{"formula": "one Rh atom on free-standing monolayer h-BN with a four-atom hole (one N and its three neighbours)", "case": "where it lands, in a periodic sheet of 68 atoms", "xc": "HSE06+rVV10 on r²SCAN+rVV10 geometries", "highest occupied level relative to vacuum on the atom side [eV]": -6.46, "LUMO level, with the atom-side vacuum level as zero [eV]": -4.76}
{"formula": "Ca adatom on a free-standing 1H-WS₂ monolayer with a V_S2 column vacancy (top and bottom S of the same column missing)", "case": "as adsorbed, periodic sheet model with 79 atoms", "xc": "HSE06+rVV10 on r²SCAN+rVV10 geometries", "highest occupied level relative to vacuum on the atom side [eV]": -4.67, "LUMO level, with the atom-side vacuum level as zero [eV]": -3.37}
{"formula": "one Ti adatom on free-standing monolayer 1H-MoS₂ with two S vacancies, one per face at the closest possible separation, under 6% biaxial tensile strain", "case": "as adsorbed, periodic sheet model with 79 atoms", "xc": "HSE06+rVV10 on r²SCAN+rVV10 geometries", "highest occupied level relative to vacuum on the atom side [eV]": -5.91, "LUMO level, with the atom-side vacuum level as zero [eV]": -5.03}
{"formula": "Mo adatom on free-standing 1L 1H-WSe₂ with one V_W point defect", "case": "at its adsorption site for approach from above, sheet supercell of 80 atoms", "xc": "HSE06+rVV10 on r²SCAN+rVV10 geometries", "highest occupied level relative to vacuum on the atom side [eV]": -4.99, "LUMO level, with the atom-side vacuum level as zero [eV]": -4.05}
{"formula": "one Mo adatom on free-standing monolayer 1H-MoS₂ with two S vacancies, one per face at the closest possible separation, under 4% biaxial tensile strain", "case": "as adsorbed, periodic sheet model with 79 atoms", "xc": "HSE06+rVV10 on r²SCAN+rVV10 geometries", "highest occupied level relative to vacuum on the atom side [eV]": -5.78, "LUMO level, with the atom-side vacuum level as zero [eV]": -5.03}
{"formula": "one Y atom on suspended single-layer 1H-MoS₂ with a pair of neighbouring V_S in the upper face", "case": "at its adsorption site for approach from above, sheet supercell of 79 atoms", "xc": "r²SCAN+rVV10", "highest occupied level relative to vacuum on the atom side [eV]": -5.11, "LUMO level, with the atom-side vacuum level as zero [eV]": -4.46}
{"formula": "one manganese atom on an unsupported 1T-ZrS₂ monolayer with two sulfur vacancies, one on each side, at the closest possible distance", "case": "as adsorbed, periodic sheet model with 46 atoms", "xc": "HSE06+rVV10 on r²SCAN+rVV10 geometries", "remark": "the spin state depends on the k-mesh", "highest occupied level relative to vacuum on the atom side [eV]": -5.07, "LUMO level, with the atom-side vacuum level as zero [eV]": -4.74}
{"formula": "Au single atom on pristine 1H-phase MoSe₂ monolayer, free-standing", "case": "as adsorbed, periodic sheet model with 81 atoms", "xc": "HSE06+rVV10 on r²SCAN+rVV10 geometries", "highest occupied level relative to vacuum on the atom side [eV]": -5.14, "LUMO level, with the atom-side vacuum level as zero [eV]": -4.35}
{"formula": "one Ni atom on suspended single-layer 1H-WS₂ with a pair of neighbouring V_S in the upper face", "case": "at its adsorption site for approach from above, sheet supercell of 79 atoms", "xc": "r²SCAN+rVV10", "highest occupied level relative to vacuum on the atom side [eV]": -5.67, "LUMO level, with the atom-side vacuum level as zero [eV]": -4.45}
{"formula": "Bi adatom on a free-standing 1H-WS₂ monolayer with a V_S2 column vacancy (top and bottom S of the same column missing)", "case": "as adsorbed, periodic sheet model with 79 atoms", "xc": "r²SCAN+rVV10", "highest occupied level relative to vacuum on the atom side [eV]": -5.47, "LUMO level, with the atom-side vacuum level as zero [eV]": -5.09}
{"formula": "single Co atom on freestanding pristine monolayer GaS", "case": "as adsorbed, periodic sheet model with 64 atoms", "xc": "HSE06+rVV10 on r²SCAN+rVV10 geometries", "highest occupied level relative to vacuum on the atom side [eV]": -6.14, "LUMO level, with the atom-side vacuum level as zero [eV]": -3.97}
{"formula": "one Ag atom on a substrate-free InSe single layer with an isolated Se vacancy in the uppermost Se plane", "case": "at its adsorption site for approach from above, sheet supercell of 63 atoms", "xc": "r²SCAN+rVV10", "highest occupied level relative to vacuum on the atom side [eV]": -4.72, "LUMO level, with the atom-side vacuum level as zero [eV]": -4.27}